Simulation summary

BAlP2 (space group R3m) / vdW-DF-C09 / theoretical Eg^dir 1.518 eV
ZnKCO3F (space group P-6m2) / HSE06@PBE / theoretical Eg^dir 3.167 eV
Ag3PO4 (space group C2/c), -2% biaxial strain in the (010) plane / PBE / theoretical Eg^dir 0.993 eV
Bi2Ba2O5 (space group P21/c) / PBEsol / theoretical Eg^dir 1.827 eV